Calculated properties

compound	case	theory	remark	result
Si0.5Ge0.5(100) with each Si–Ge dimer capped by OH at Si and H at Ge, alternating sides along the row	etch step (*GeH)(*Si)2Si(OH) + HF(g) + H2O(g) → (*GeH)(*Si)2SiF + H2O(g) + H2O(g) (HF replacing OH, with H2O as the proton's relay), at the Si that starts bonded to O at 1.66, Si at 2.35, Si at 2.36 and Ge at 2.47 Å, whose 1.66 Å bond breaks, 1.22 nm² cell	r2SCAN+rVV10	one random arrangement of the alloy; the saddle covers only part of the step; so low a frequency is only rough	lower limit on the imaginary-mode frequency ν_i at the saddle point 128 cm⁻¹
AlN(10-10) surface with one OH on every surface Al atom and one H on every surface N atom	etch step *Al + *NH + HF(g) + HF(g) → *Al-F + *NH-H + HF(g) (HF splitting its H-F bond over Al and NH, with a second HF as the proton's relay), 0.93 nm² cell	r2SCAN+rVV10	other bonds change too; the saddle covers only a later part of the step; the surface is metastable, as it has a lower form; so low a frequency is only rough	lower limit on the imaginary-mode frequency ν_i at the saddle point 132 cm⁻¹
Si(100)-2×1 with the dangling bond of every dimer atom saturated by one Br	etch step (*Si)2(*SiBr)SiBr + H2O(g) → (*Si)2(*SiBr)Si(OH) + HBr(g) (H2O replacing Br), 1.18 nm² cell	r2SCAN+rVV10	the saddle covers only a later part of the step; the saddle may be that of another motion; so low a frequency is only rough	lower limit on the imaginary-mode frequency ν_i at the saddle point 28 cm⁻¹
bare GeO2 rutile (110)	etch step PF3(g) → F (on 1 Ge) + PF2 (on 1 O) (PF3 breaking its P-F bond), 1.07 nm² cell	r2SCAN+rVV10	sensitive to the slab's thickness; so low a frequency is only rough	lower limit on the imaginary-mode frequency ν_i at the saddle point 149 cm⁻¹
OH-terminated β-Ga2O3(010) with 5.8 terminal OH/nm² plus 5.8 bridging OH/nm²	reaction O-Ga(NMe2)2* + H2O → O-Ga(NMe2)(OH)* + HNMe2 (co-reactant's ligand exchange; following O-H* + Ga(NMe2)3 → O-Ga(NMe2)2* + HNMe2; the grafted Ga is bonded to one O and one OH of the surface), 1.37 nm² cell	r2SCAN+rVV10	the saddle covers only a later part of the step	minimum possible magnitude of the imaginary frequency at the saddle point 521 cm⁻¹
hydroxylated α-quartz SiO2(0001) with 9.7 geminal silanols per nm²	etch step (*O)2SiF2 + HF(g) + NH3(g) → (*O)SiF3 + *OH + NH3(g) (HF breaking the Si-O back bond, with NH3 as the proton's relay), 1.44 nm² cell	r2SCAN+rVV10	the saddle covers only a later part of the step	lower bound on the imaginary frequency of the first-order saddle point 292 cm⁻¹
β-Si3N4(0001) with 6.0 NH2 and 6.0 NH per nm²	reaction N-Ta(NtBu)(NEt2)2* + NH3 + NH3 → N-Ta(NtBu)(NH2)(NEt2)* + HNEt2 + NH3 (co-reactant's ligand exchange; following N-H* + Ta(NtBu)(NEt2)3 → N-Ta(NtBu)(NEt2)2* + HNEt2; the grafted Ta is bonded to one NH of the surface), 1.50 nm² cell	r2SCAN+rVV10	-	lower limit on ν_i of the TS imaginary mode 441 cm⁻¹
Ge(100)-(2×1), with one H on each dimer atom	etch step (*Ge)2(*GeH)GeCl + HF(g) → (*Ge)2GeClF + *GeH2 (HF breaking the Ge-Ge dimer bond), 1.28 nm² cell	r2SCAN+rVV10	so low a frequency is only rough	lower limit on the imaginary-mode frequency ν_i at the saddle point 174 cm⁻¹